DFT results

crystal; symmetry; system; method; remark; result
MoCo2B4; Immm; monocrystalline, zero surface specularity, mean over crystallographic orientations; r2SCAN+SOC + a Boltzmann size-effect model; "not checked against measurements; its bulk resistivity comes from a calculation that missed its lab check"; "thin-film resistivity at 295 K and 5 nm thickness 27.2 micro-ohm cm; thin-film resistivity at 295 K and 10 nm thickness 19.9 micro-ohm cm; thin-film resistivity at 295 K and 20 nm thickness 15.8 micro-ohm cm; thin-film resistivity at 295 K and 50 nm thickness 13.3 micro-ohm cm"
monoclinic CoGe; C2/m; (101) top surface, current along [010], single crystal with fully diffuse surfaces; r2SCAN + a Boltzmann size-effect model; "not checked against measurements; its bulk resistivity comes from a calculation that missed its lab check"; "thin-film resistivity at 295 K and 5 nm thickness 8.42 micro-ohm cm; thin-film resistivity at 295 K and 10 nm thickness 7.26 micro-ohm cm; thin-film resistivity at 295 K and 20 nm thickness 6.69 micro-ohm cm"